First-principles data

With LC-ωPBE, we obtain for Cd6ZnHgS6Te2 (space group P1) (remark: doubtful: it includes the strain energy of another functional's geometry) an energy of mixing from Cd3ZnS3Te and Cd3HgS3Te in the Cm structure of -1.176 meV/atom.